Compound, Symmetry, Functional, Result
WOCl4, I4, r2SCAN+rVV10, mean on site force constant (W) 554 N/m; mean on site force constant (O) 320 N/m; mean on site force constant (Cl) 110 N/m
barium chlorovanadate apatite, -, r2SCAN meta-GGA, mean on site force constant (Ba) 94 N/m; mean on site force constant (V) 823 N/m; mean on site force constant (O) 219 N/m; mean on site force constant (Cl) 45 N/m
L21 Ni2ZrGa, -, r2SCAN meta-GGA, mean on site force constant (Ni) 64 N/m; mean on site force constant (Zr) 193 N/m; mean on site force constant (Ga) 111 N/m
Sr3VN3, Cmcm, r2SCAN meta-GGA, mean on site force constant (Sr) 100 N/m; mean on site force constant (V) 457 N/m; mean on site force constant (N) 166 N/m
PbLa3VO8, Cmcm, r2SCAN meta-GGA, mean on site force constant (Pb) 151 N/m; mean on site force constant (La) 191 N/m; mean on site force constant (V) 772 N/m; mean on site force constant (O) 169 N/m
PrCo2Ge2, I4/mmm, r2SCAN meta-GGA, mean on site force constant (Pr) 107 N/m; mean on site force constant (Co) 148 N/m; mean on site force constant (Ge) 164 N/m
K2Mn(SeO3)2, R-3m, r2SCAN+U, mean on site force constant (K) 37 N/m; mean on site force constant (Mn) 122 N/m; mean on site force constant (Se) 588 N/m; mean on site force constant (O) 211 N/m
MnRhTiS4, Cm, r2SCAN meta-GGA, mean on site force constant (Mn) 72 N/m; mean on site force constant (Rh) 170 N/m; mean on site force constant (Ti) 162 N/m; mean on site force constant (S) 132 N/m
olivine iron phosphate, Pnma, r2SCAN+U, mean on site force constant (Fe) 257 N/m; mean on site force constant (P) 974 N/m; mean on site force constant (O) 346 N/m
Ba(O2)3, C2/c, r2SCAN meta-GGA, mean on site force constant (Ba) 84 N/m; mean on site force constant (O) 274 N/m
MoZn7, Fm-3m, r2SCAN meta-GGA, mean on site force constant (Mo) 200 N/m; mean on site force constant (Zn) 80 N/m
Na8UO6, R-3, r2SCAN+rVV10, mean on site force constant (Na) 55 N/m; mean on site force constant (U) 636 N/m; mean on site force constant (O) 133 N/m
BaCo2Si2O7, C2/c, r2SCAN+U, mean on site force constant (Ba) 85 N/m; mean on site force constant (Co) 194 N/m; mean on site force constant (Si) 731 N/m; mean on site force constant (O) 293 N/m
CaCrF5, C2/c, r2SCAN+U, mean on site force constant (Ca) 145 N/m; mean on site force constant (Cr) 465 N/m; mean on site force constant (F) 131 N/m
Ba4GaTaO8, Cmmm, r2SCAN meta-GGA, mean on site force constant (Ba) 115 N/m; mean on site force constant (Ga) 210 N/m; mean on site force constant (Ta) 487 N/m; mean on site force constant (O) 152 N/m
YbPdH3, Pm-3m, r2SCAN meta-GGA, mean on site force constant (Yb) 70 N/m; mean on site force constant (Pd) 109 N/m; mean on site force constant (H) 44 N/m
CaB2S4, Pbcn, r2SCAN meta-GGA, mean on site force constant (Ca) 50 N/m; mean on site force constant (B) 315 N/m; mean on site force constant (S) 207 N/m
Y5Si4, P21/c, r2SCAN meta-GGA, mean on site force constant (Y) 105 N/m; mean on site force constant (Si) 101 N/m
MgTe2O5, Pbcn, r2SCAN meta-GGA, mean on site force constant (Mg) 141 N/m; mean on site force constant (Te) 457 N/m; mean on site force constant (O) 205 N/m
Na3Ga(HPO4)(PO4)(OH), C2/m, r2SCAN meta-GGA, mean on site force constant (Na) 60 N/m; mean on site force constant (Ga) 294 N/m; mean on site force constant (H) 245 N/m; mean on site force constant (P) 1032 N/m; mean on site force constant (O) 365 N/m
MnGeSe4, P2/m, r2SCAN+rVV10, mean on site force constant (Mn) 172 N/m; mean on site force constant (Ge) 117 N/m; mean on site force constant (Se) 107 N/m
cesium hydroxide, Pnma, r2SCAN meta-GGA, mean on site force constant (Cs) 36 N/m; mean on site force constant (O) 279 N/m; mean on site force constant (H) 266 N/m
K5Hf2F13, C2/m, r2SCAN meta-GGA, mean on site force constant (K) 52 N/m; mean on site force constant (Hf) 491 N/m; mean on site force constant (F) 111 N/m
AgPd(SO4)2, C2/m, r2SCAN meta-GGA, mean on site force constant (Ag) 54 N/m; mean on site force constant (Pd) 334 N/m; mean on site force constant (S) 1090 N/m; mean on site force constant (O) 336 N/m